| Crystal | Space group | Theory | Result |
|---|---|---|---|
| orthorhombic Ba3GaAlGe2 | #44 | DFT (r2SCAN) | Al quadrupolar coupling constant CQ (absolute value) 3.12 MHz; highest NQR transition frequency for Al 0.877 MHz |
| triclinic Ag2CuPuCl8 | #2 | r2SCAN+rVV10 | ΔE to next VB (same spin) 0.13 eV |